Computed values

Crystal & Space group & Functional & Result \\
\hline
Ca$_2$InNbO$_6$ (calcium indium niobium oxide) & P2$_1$/c & r2SCAN+SOC & spin-splitting energy ΔE (VB) 0.00 meV; k-linear spin-splitting coefficient of the valence band 0.00 eV Å; conduction-band spin splitting 0.00 meV; spin-splitting coefficient α for conduction electrons 0.00 eV Å \\
Mg$_5$CdS$_6$ (magnesium cadmium sulfide) & C2/m & r2SCAN+SOC & spin-splitting energy ΔE (VB) 0.00 meV; k-linear spin-splitting coefficient of the valence band 0.00 eV Å; conduction-band spin splitting 0.00 meV; spin-splitting coefficient α for conduction electrons 0.00 eV Å \\
Ru2SbAs3 & Pm & r2SCAN+SOC & spin-splitting energy ΔE (VB) 33 meV; conduction-band spin splitting 24 meV \\
RbLiWO$_4$ (rubidium lithium tungsten oxide) & Cc & r2SCAN+SOC & spin-splitting energy ΔE (VB) 0.00 meV; conduction-band spin splitting 0.00 meV \\
KUO$_2$(SO$_4$)(OH)·H$_2$O & P2$_1$/c & r2SCAN+SOC & spin-splitting energy ΔE (VB) 0.00 meV; k-linear spin-splitting coefficient of the valence band 0.00 eV Å; conduction-band spin splitting 0.00 meV; spin-splitting coefficient α for conduction electrons 0.00 eV Å \\
Cs$_2$BaCu$_2$Cl$_6$ (cesium barium copper chloride) & C2/m & r2SCAN+SOC & spin-splitting energy ΔE (VB) 0.00 meV; k-linear spin-splitting coefficient of the valence band 0.00 eV Å; conduction-band spin splitting 0.00 meV; spin-splitting coefficient α for conduction electrons 0.00 eV Å \\
LiCl·2H$_2$O & P2$_1$/c & r2SCAN+SOC & spin-splitting energy ΔE (VB) 0.00 meV; k-linear spin-splitting coefficient of the valence band 0.00 eV Å; conduction-band spin splitting 0.00 meV; spin-splitting coefficient α for conduction electrons 0.00 eV Å \\
BaYBr$_5$ (barium yttrium bromide) & C2/c & r2SCAN+SOC & spin-splitting energy ΔE (VB) 0.00 meV; k-linear spin-splitting coefficient of the valence band 0.00 eV Å; conduction-band spin splitting 0.00 meV; spin-splitting coefficient α for conduction electrons 0.00 eV Å \\